La2Sr2O5 (Cmce), conduction electrons | r2SCAN + SOC | Seebeck coefficient at room temperature and a carrier concentration of 1e+18 cm⁻³: -560 uV/K | Seebeck coefficient at room temperature and a carrier concentration of 1e+19 cm⁻³: -363 uV/K | Seebeck coefficient at room temperature and a carrier concentration of 1e+20 cm⁻³: -176 uV/K | Seebeck coefficient at room temperature and a carrier concentration of 1e+21 cm⁻³: -44 uV/K
InAgP2Se6 (P-31c), holes | HSE06 + SOC | Seebeck coefficient at room temperature and a carrier concentration of 1e+18 cm⁻³: 626 uV/K | Seebeck coefficient at room temperature and a carrier concentration of 1e+19 cm⁻³: 429 uV/K | Seebeck coefficient at room temperature and a carrier concentration of 1e+20 cm⁻³: 239 uV/K | Seebeck coefficient at room temperature and a carrier concentration of 1e+21 cm⁻³: 91 uV/K
Na3ScF6 (P21/c), electrons | r2SCAN + SOC (remark: The electrons are so heavy that they may hop rather than move in bands, which the calculation assumes) | Seebeck coefficient at room temperature and a carrier concentration of 1e+18 cm⁻³: -889 uV/K | Seebeck coefficient at room temperature and a carrier concentration of 1e+19 cm⁻³: -691 uV/K | Seebeck coefficient at room temperature and a carrier concentration of 1e+20 cm⁻³: -493 uV/K | Seebeck coefficient at room temperature and a carrier concentration of 1e+21 cm⁻³: -296 uV/K
Hg5Te4Se (R3m), electrons | r2SCAN + SOC (remark: The undoped crystal's own electrons and holes change the coefficient by 10 μV/K or more up to 10¹⁹ per cm³ at 300 K, up to 10¹⁹ at 600 K and up to 10²⁰ at 900 K, and the second set's often at heavier doping and lower temperature too. Those values hang on the overlap, and on giving electrons and holes the same relaxation time. r2SCAN can close a real gap. HSE06 gives these bands a gap of 0.01 eV) | Seebeck coefficient at room temperature and a carrier concentration of 1e+18 cm⁻³: -14 uV/K | Seebeck coefficient at room temperature and a carrier concentration of 1e+19 cm⁻³: -111 uV/K | Seebeck coefficient at room temperature and a carrier concentration of 1e+20 cm⁻³: -41 uV/K
BaCaZnP2 (Cmc21), electrons | r2SCAN + SOC (remark: The undoped crystal's own electrons and holes change the coefficient by 10 μV/K or more up to 10¹⁸ per cm³ at 900 K, and the second set's often at heavier doping and lower temperature too. Those values hang on the gap, and on giving electrons and holes the same relaxation time. r2SCAN usually makes a gap too narrow. HSE06 gives these bands a gap of 1.18 eV) | Seebeck coefficient at room temperature and a carrier concentration of 1e+18 cm⁻³: -398 uV/K | Seebeck coefficient at room temperature and a carrier concentration of 1e+19 cm⁻³: -208 uV/K | Seebeck coefficient at room temperature and a carrier concentration of 1e+20 cm⁻³: -68 uV/K
Rb3ErP2O8 (P-3m1), conduction electrons | HSE06 | Seebeck coefficient at room temperature and a carrier concentration of 1e+18 cm⁻³: -392 uV/K | Seebeck coefficient at room temperature and a carrier concentration of 1e+19 cm⁻³: -202 uV/K | Seebeck coefficient at room temperature and a carrier concentration of 1e+20 cm⁻³: -62 uV/K
In2Ba3O5F2 (I4/mmm), holes | r2SCAN + SOC | Seebeck coefficient at room temperature and a carrier concentration of 1e+18 cm⁻³: 570 uV/K | Seebeck coefficient at room temperature and a carrier concentration of 1e+19 cm⁻³: 371 uV/K | Seebeck coefficient at room temperature and a carrier concentration of 1e+20 cm⁻³: 174 uV/K | Seebeck coefficient at room temperature and a carrier concentration of 1e+21 cm⁻³: 28 uV/K
InSbO4 (P21/c), electrons | HSE06 + SOC | Seebeck coefficient at room temperature and a carrier concentration of 1e+18 cm⁻³: -316 uV/K | Seebeck coefficient at room temperature and a carrier concentration of 1e+19 cm⁻³: -137 uV/K | Seebeck coefficient at room temperature and a carrier concentration of 1e+20 cm⁻³: -36 uV/K